Computed values

1. aqueous cleavage of the Si-C bond of Si(CH2SiH3)(OH)2-CH2SiH3 (a cluster model of SiC or SiCO) by water (helped by H2PO4⁻), dissociative reaction path, 1 M etchant, 3 added explicit waters: ωB97M-V/C-PCM//B3LYP-D4 (remark: this method missed its lab check; the change with temperature is unreliable) log10 of the reaction rate per bond in 1/s from the Eyring equation at 80 °C with 1 M etchant -12.3, log10 of the reaction rate per bond in 1/s from the Eyring equation at 160 °C with 1 M etchant -9.6
2. oxidative attack of Br2 on the In–P bond of the InCl2(H2O)–PH2 cluster model of InP in water, 1 M etchant, +3 explicit H2O, multi-step oxidation: ωB97M-V/C-PCM//B3LYP-D4 (remark: this method missed its lab check; the change with temperature is unreliable; rough, as its top isn't a saddle; the metal has fewer neighbors than in many solids, so may react far more easily than its film; the metal may hold too few waters; ωB97M-V's barriers on metals are below measured ones) log10 of the reaction rate per bond in 1/s from the Eyring equation at 80 °C with 1 M etchant 8.9
3. two-HF pathway for Si–O cleavage in the Si(OH)3-OSi(OH)3 model of SiO2 in aqueous solution, 3 additional explicit water molecules, 1 M preassociated etchant, associative pathway: ωB97M-V/C-PCM//B3LYP-D4 (remark: this method missed its lab check; the change with temperature is unreliable) common logarithm of the transition-state theory (TST) rate per bond per second with 1 molar pre-associated etchant at 80 °C 2.5
4. the aqueous cleavage of the Si-Ge bond of SiH2(GeH3)-GeH3 (a cluster model of SiGe) by HF with acetic acid, 3 further explicit waters, etchant at 1 mol/L, its parts already together, associative path: PBE0-D3(BJ)/SMD//B3LYP-D4 (remark: this method missed its lab check; the change with temperature is unreliable; ωB97M-V's barriers for Ge and SiGe are far above those from measured etch rates) common logarithm of the transition-state theory (TST) rate per bond per second with 1 molar pre-associated etchant at 80 °C -3.2
5. aqueous Al-O scission with H3PO4 as the etching species (AlF2(H2O)-OAl(OH)2(H2O) cluster for Al2O3), 3 added explicit waters, c(etchant) = 1 mol/L, via initial addition of the new group to the metal: LC-ωPBE-D3(BJ)/SMD//B3LYP-D4 (remark: this method missed its lab check; the change with temperature is unreliable; the metal has fewer neighbors than in many solids, so may react far more easily than its film; the metal may hold too few waters; ωB97M-V's barriers on metals are below measured ones; forms with a further bridge, which can be much lower, were left out) log10 of the reaction rate per bond in 1/s from the Eyring equation at 80 °C with 1 M etchant 7.6, log10 of the reaction rate per bond in 1/s from the Eyring equation at 160 °C with 1 M etchant 8.6
6. aqueous cleavage of the As-O bond of As(OH)2-OAs(OH)2 (a cluster model of the native oxide of a III-V compound of As) by H2O2 (keeping its O-O bond), 3 more waters included explicitly, 1 mol dm⁻³ etchant, proceeds directly with no adduct: r2SCAN-D4/SMD//B3LYP-D4 (remark: this method missed its lab check; the change with temperature is unreliable; a lower path may exist) log10 of the reaction rate per bond in 1/s from the Eyring equation at 80 °C with 1 M etchant 2.1
7. aqueous cleavage of the Si-O bond of Si(C2H5)(OH)2-OSiH3 (a cluster model of a low-k film or a silane's monolayer) by HF2⁻, extra explicit waters: 3, etchant: 1 M, mechanism: associative: ωB97M-V/C-PCM//B3LYP-D4 (remark: this method missed its lab check; the change with temperature is unreliable; a lower path may exist) log10 of the reaction rate per bond in 1/s from the Eyring equation at 80 °C with 1 M etchant 1.7
8. water-induced Ge–O bond scission in aqueous Ge(OH)2F-OGe(OH)3 (a molecular model of GeO2), in neat water with 3 additional explicit waters, associative route: PBE0-D3(BJ)/SMD//B3LYP-D4 (remark: this method missed its lab check; the change with temperature is unreliable) log10 of the Eyring rate constant per bond (s⁻¹) in pure water at 80 °C 8.8, log10 of the Eyring rate constant per bond (s⁻¹) in pure water at 160 °C 7.7